First-principles data

Q: What does r²SCAN give for La2RuCoO6 (space group Fm-3m) (remark: doubtful)?
A: The formation energy per atom is -2.42 eV/atom.

Q: What does SevenNet-0 (machine-learned potential) give for hexagonal zinc monoselenide?
A: The formation energy per atom is -0.72 eV/atom.
Experiment gives ZnSe (F-43m) a formation enthalpy of -38 kcal/mol, or -0.824 eV/atom (298 K).

Task: estimate the r²SCAN result for HfSiC2 (space group P6_3mc).
Answer: formation energy per atom -0.13 eV/atom

Task: estimate the LAK result for NbMnP (space group Pnma) (remark: doubtful: it includes the strain energy of another functional's geometry).
Answer: formation energy per atom -0.67 eV/atom

Q: What does r²SCAN give for GeZrO4 (space group Cmmm)?
A: The formation energy per atom is -2.71 eV/atom.

Q: What does MACE-MPA-0 (machine-learned potential) give for Cu2BiCl (space group R3m)?
A: The formation energy per atom is -0.08 eV/atom.

Q: What does RPBE give for cubic Laves phase SrPd2 (space group Fd-3m)?
A: The formation energy per atom is -0.69 eV/atom.

Task: estimate the SevenNet-0 (machine-learned potential) result for FeCoPt2 (space group Pmmm).
Answer: formation energy per atom -0.11 eV/atom

Task: estimate the optB88-vdW result for Sn3Ge7 (space group Cm).
Answer: formation energy per atom 0.05 eV/atom

Task: estimate the PET-OMAD-S (machine-learned potential) result for Hf2Si2PCl (space group P4mm).
Answer: formation energy per atom -0.93 eV/atom

Q: What does r²SCAN+rVV10 give for ZrHfS4 (space group P-6m2) (remark: doubtful: it includes the strain energy of another functional's geometry)?
A: The formation energy per atom is -1.64 eV/atom.

Q: What does GGA-PBE give for diaspore (AlHO2) (space group Pnma)?
A: The formation energy per atom is -2.30 eV/atom.
Experiment gives it a formation enthalpy of -1000.6 kJ/mol (diaspore, 298 K, calorimetry).

Task: estimate the revPBE result for Ga2Al2P3As (space group Amm2) (remark: doubtful: it includes the strain energy of another functional's geometry).
Answer: formation energy per atom -0.49 eV/atom

Q: What does PET-OMat-S (machine-learned potential) give for Ni6BSi2 (space group P-62m)?
A: The formation energy per atom is -0.48 eV/atom.

Q: What does MACE-MPA-0 (machine-learned potential) give for LiPbLaHf3O9 (space group P3m1)?
A: The formation energy per atom is -3.16 eV/atom.

Task: estimate the GGA-PBE result for Zr2Cr3Ru (space group P6_3/mmc).
Answer: formation energy per atom -0.17 eV/atom